DFT results

formula  theory  remark  thermochemical threshold energy at 0 K [eV]
electron-induced cleavage of a free MoCl(CO)$_4$ molecule into neutral MoCl(CO)$_3$, the CO⁺ fragment ion and 2 outgoing electrons  B2GP-PLYP-D3(BJ)//ωB97X-D3(BJ)  not checked against measurements  15.11